ZnEt2 adsorbed on bare Ag(111), coverage 0.87 per nm², intact; rev-vdW-DF2; shortest bond from adsorbate Zn to surface Ag: 2.79 angstrom